## a-HfO2 with a surface OH coverage of 6.7 per nm², reaction C3H9Si* + H2O → C3H10OSi + H* at a full inhibitor layer of hexamethyldisilazane (bound by SiMe3(NHSiMe3) + H* → SiC3H9* + SiC3H11N; 2.5 per nm²), supercell area 1.19 nm², p_gas = 10 Pa
transition-state theory on r²SCAN+rVV10 results
remark: this method missed its lab check on layers' densities and losses; one patch of a glass that a learned potential made; with estimated vibrations
log₁₀ of the Arrhenius prefactor for the surface reaction starting from the adsorbed state, in s⁻¹, at 250 °C: 12.4
log10 of the first-order rate constant for reaction of the adsorbed species, in s⁻¹, at 250 °C: -7.5

## clean molybdenum (110) surface, reaction Hf(NMe2)4 → Hf(NMe2)3* + NMe2* (Hf(NMe2)4 = tetrakis(dimethylamido)hafnium) at a full inhibitor layer of bis(dimethylamino)dimethylsilane (bound by SiMe2(NMe2)2 → SiC6H17N2* + ½ H2; 2.0 per nm²), supercell area 1.54 nm², p_gas = 10 Pa
transition-state theory on r²SCAN+rVV10 results
remark: not checked against measurements; from a constrained structure, not a true saddle; the inhibitors move aside, over an unknown barrier; with estimated vibrations
log₁₀ of the Arrhenius prefactor for the surface reaction starting from the adsorbed state, in s⁻¹, at 250 °C: 9.0
log10 of the first-order rate constant for reaction of the adsorbed species, in s⁻¹, at 250 °C: -26.9

## amorphous Si3N4 with 4.3 NH2 and 4.3 NH per 100 Å² of surface, reaction [C5H7O2]* + HfCp2Cl2 → Cl* + [C5H7O2]Hf(C5H5)2Cl (HfCp2Cl2 = dichlorobis(cyclopentadienyl)hafnium) at a full inhibitor layer of acetylacetone (enol) (bound by Hacac + NH2* → C5H7O2* + NH3; 3.4 per nm²), less one molecule per cell,, supercell area 1.16 nm², p_gas = 10 Pa
transition-state theory on r²SCAN+rVV10 results
remark: not checked against measurements; a higher saddle may lie on the way; from a constrained structure, not a true saddle; its edge-sharing tetrahedra may be unusually reactive; one patch of a glass that a learned potential made; the slab has a lower form; with estimated vibrations
log₁₀ of the Arrhenius prefactor for the surface reaction starting from the adsorbed state, in s⁻¹, at 250 °C: 11.3
log10 of the first-order rate constant for reaction of the adsorbed species, in s⁻¹, at 250 °C: -24.6

## clean tungsten (110) surface, reaction [C4H12NSi]* + HfCp(NMe2)3 → NMe2* + [C4H12NSi]Hf(C5H5)(NMe2)2* (HfCp(NMe2)3 = (cyclopentadienyl)tris(dimethylamido)hafnium) at a full inhibitor layer of bis(dimethylamino)dimethylsilane (bound by SiMe2(NMe2)2 → SiC4H12N* + C2H6N*; 1.3 per nm²), supercell area 1.48 nm², p_gas = 10 Pa
transition-state theory on r²SCAN+rVV10 results
remark: not checked against measurements; from a constrained structure, not a true saddle; with estimated vibrations
log₁₀ of the Arrhenius prefactor for the surface reaction starting from the adsorbed state, in s⁻¹, at 250 °C: 8.2
log10 of the first-order rate constant for reaction of the adsorbed species, in s⁻¹, at 250 °C: -28.3

## a-SiO2 with a surface OH coverage of 4.1 per nm², reaction O-H* + RuO4 → O-RuO3(OH)* at a full inhibitor layer of acetic acid (bound by AcOH + OH* → C2H3O2* + H2O; 3.4 per nm²), supercell area 1.45 nm², p_gas = 10 Pa
transition-state theory on r²SCAN+rVV10 results
remark: not checked against measurements; one patch of a glass that a learned potential made; the slab has a lower form; with estimated vibrations
log₁₀ of the Arrhenius prefactor for the surface reaction starting from the adsorbed state, in s⁻¹, at 250 °C: 11.2
log10 of the first-order rate constant for reaction of the adsorbed species, in s⁻¹, at 250 °C: -4.5

## amorphous Al2O3 with 7.2 OH per nm², reaction O-H* + MoO2Cl2 → O-MoO2Cl* + HCl at a full inhibitor layer of 1-octanethiol (bound by OctSH + OH* → C8H17S* + H2O; 4.5 per nm²), less one molecule per cell,, 1.11 nm² cell, gas at 10 Pa
transition-state theory on r²SCAN+rVV10 results
remark: not checked against measurements; one patch of a glass that a learned potential made; the slab has a lower form; with estimated vibrations
log₁₀ of the Arrhenius prefactor for the surface reaction starting from the adsorbed state, in s⁻¹, at 400 °C: 13.2
log10 of the first-order rate constant for reaction of the adsorbed species, in s⁻¹, at 400 °C: 6.5

## pristine TiN(100), reaction MoO2Cl2 → MoO2Cl* + Cl* at a full inhibitor layer of hexanethiol (bound by HexSH → C6H13S* + ½ H2; 5.6 per nm²), supercell area 1.78 nm², p_gas = 10 Pa
transition-state theory on r²SCAN+rVV10 results
remark: not checked against measurements; from a constrained structure, not a true saddle; its electronic state is in doubt; the inhibitors move aside, over an unknown barrier; the top may be a constrained point on the way into the layer; with estimated vibrations
log₁₀ of the Arrhenius prefactor for the surface reaction starting from the adsorbed state, in s⁻¹, at 400 °C: 12.2
log10 of the first-order rate constant for reaction of the adsorbed species, in s⁻¹, at 400 °C: -3.9

## clean ruthenium (0001) surface, reaction Hf(NEtMe)4 → Hf(NEtMe)3* + NEtMe* (Hf(NEtMe)4 = tetrakis(ethylmethylamido)hafnium) at a full inhibitor layer of pyridine (bound by pyridine → pyridine*; 2.5 per nm²), supercell area 1.57 nm², p_gas = 10 Pa
transition-state theory on r²SCAN+rVV10 results
remark: not checked against measurements; an unconfirmed saddle; the inhibitors move aside, over an unknown barrier; with estimated vibrations
log₁₀ of the Arrhenius prefactor for the surface reaction starting from the adsorbed state, in s⁻¹, at 250 °C: 9.7
log10 of the first-order rate constant for reaction of the adsorbed species, in s⁻¹, at 250 °C: 5.7

## Si(100)-(2×1) with H-Si-Si-H surface dimers (one H per dimer atom), reaction Si-H* + SiH3(NSi2H6) → Si-NSi2H6* + SiH4, supercell area 1.18 nm², p_gas = 10 Pa
transition-state theory on r²SCAN+rVV10 results
remark: this method missed its lab check on sticking probabilities; the saddle covers only part of the step; with estimated vibrations
log₁₀ of the Arrhenius prefactor for the surface reaction starting from the adsorbed state, in s⁻¹, at 250 °C: 10.9
log10 of the first-order rate constant for reaction of the adsorbed species, in s⁻¹, at 250 °C: -5.1

## clean copper (111) surface, reaction Hf(NMe2)4 → Hf(NMe2)3* + NMe2* (Hf(NMe2)4 = tetrakis(dimethylamido)hafnium) at a full inhibitor layer of ethanol (bound by EtOH → C2H5O* + ½ H2; 4.7 per nm²), less one molecule per cell,, supercell area 1.48 nm², p_gas = 10 Pa
transition-state theory on r²SCAN+rVV10 results
remark: not checked against measurements; an unconfirmed saddle; the inhibitors move aside, over an unknown barrier; with estimated vibrations
log₁₀ of the Arrhenius prefactor for the surface reaction starting from the adsorbed state, in s⁻¹, at 250 °C: 13.1
log10 of the first-order rate constant for reaction of the adsorbed species, in s⁻¹, at 250 °C: 4.4

## amorphous Ta2O5 with 4.7 OH per nm², reaction HfCl4 → HfCl3* + Cl*, 1.27 nm² cell, gas at 10 Pa
transition-state theory on r²SCAN+rVV10 results
remark: this method missed its lab check on sticking probabilities; an unconfirmed saddle; one patch of a glass that a learned potential made; the slab has a lower form; with estimated vibrations
log₁₀ of the Arrhenius prefactor for the surface reaction starting from the adsorbed state, in s⁻¹, at 250 °C: 13.5
log10 of the first-order rate constant for reaction of the adsorbed species, in s⁻¹, at 250 °C: 7.9